Simulation summary

Li$_2$BeGeSe$_4$ (space group No. 82)
functional: r2SCAN
shear modulus: 21 GPa
Young's modulus: 55 GPa